Calculated properties

Ba2ScBiO2Te3 [Cm] / DFT-r2SCAN / hole effective mass (harmonic mean over directions): 0.669 m_0 / mixing energy relative to Ba2Bi2O2Te3 and Ba2Sc2O2Te3 in the C2/m structure: 9.583 meV per atom
PbGeI4 [No. 12], nanosheet, 3 layers / r2SCAN+rVV10 (remark: doubtful) / hole effective mass (harmonic mean over directions): 0.821 m_0